We ran BEEF-vdW on Sn4CdHg3Se8 (space group R3m) and found that its mixing enthalpy with respect to R3m SnHgSe2 and R3m SnCdSe2 is 0.627 meV atom⁻¹.